Simulation summary

Al4AgCu3O8 (R-3m) | LDA (remark: doubtful: it includes the strain energy of another functional's geometry) | heat of formation -2.3 eV per atom
Ga2In3ZnRh8Ti2 (I4/mmm) | r²SCAN | heat of formation -0.7 eV per atom
stage-2 lithiated graphite (LiC12), atomically thin sheet, 1 layer | r2SCAN+D4 (remark: doubtful: it includes the strain energy of another functional's geometry) | heat of formation -0.1 eV per atom
NiCo3W3NbGe4 (Pm) | SevenNet-0 (machine-learned potential) | heat of formation -0.2 eV per atom
Ca3W2N6 (I4/mmm) | r²SCAN | heat of formation -1.1 eV per atom
BaPbCl4 (P4/mmm) | HSE | heat of formation -2.0 eV per atom
Pt2NiCo (P-1) | SevenNet-l3i5 (machine-learned potential) | heat of formation -0.1 eV per atom
Ba3CaZn2N2Sb2 (Pm) | WC | heat of formation -0.9 eV per atom
GaInZn2Ag2S6 (P1) | r²SCAN | heat of formation -0.7 eV per atom
Ir3Mn (Pm-3m) | r2SCAN+rVV10 (remark: doubtful: it includes the strain energy of another functional's geometry) | heat of formation -0.2 eV per atom
LaYGa2 (P4/mmm) | GGA-PBEsol | heat of formation -0.6 eV per atom
In5SnAs3Te (P1) | BEEF-vdW (remark: doubtful: it includes the strain energy of another functional's geometry) | heat of formation -0.2 eV per atom
VFrTe2 (C2/c) | r²SCAN | heat of formation -0.8 eV per atom
Hf2ScSi2 (P4/mbm) | GGA-PBEsol | heat of formation -0.8 eV per atom
SnCuZr (P63mc) | r2SCAN+D3(BJ)-ATM | heat of formation -0.4 eV per atom
BaSrCa2Zn2N4 (Amm2) | r²SCAN | heat of formation -0.7 eV per atom
Al4RuOs (Pmc21) | LDA (remark: doubtful: it includes the strain energy of another functional's geometry) | heat of formation -0.5 eV per atom
Rh3Nb (Pm-3m) | mBEEF (remark: doubtful: it includes the strain energy of another functional's geometry) | heat of formation -0.6 eV per atom
Hf2AsP (P63/mmc) | HSE (remark: doubtful: it includes the strain energy of another functional's geometry) | heat of formation -1.4 eV per atom
Zr3S2Se4 (C2/m) | SevenNet-0+D3(BJ) (machine-learned potential) | heat of formation -1.4 eV per atom
InAuPd5Sb (Amm2) | HSE | heat of formation -0.5 eV per atom
Zn2Pt2Ru5Cu (C2) | r²SCAN | heat of formation 0.1 eV per atom
Zn6AgPt5 (Cmmm) | vdW-DF2 (remark: doubtful: it includes the strain energy of another functional's geometry) | heat of formation -0.3 eV per atom
Tb2Co2Al (Immm) | PET-OMat-S (machine-learned potential) | heat of formation -0.4 eV per atom
TaNi (P4/nmm) | HSE (remark: doubtful: it includes the strain energy of another functional's geometry) | heat of formation -0.3 eV per atom
Ag4W4Zr3Hf (I4mm) | GGA-PBEsol | heat of formation 0.0 eV per atom
Sn3MgO4 (C2/m) | r2SCAN+D3(BJ) | heat of formation -1.7 eV per atom
Mn2ZrB2 (I4/mmm) | r²SCAN | heat of formation -0.5 eV per atom
Sn3Se4 (C2/m) | HSE (remark: doubtful: it includes the strain energy of another functional's geometry) | heat of formation -0.3 eV per atom
PtNi3Co2Cr2 (Fmmm) | r²SCAN (remark: doubtful) | heat of formation 0.0 eV per atom
GaZn3Pu2 (R-3m) | TM (remark: doubtful: it includes the strain energy of another functional's geometry) | heat of formation -0.4 eV per atom
AlCoMn2 (F-43m) | HSE | heat of formation -0.1 eV per atom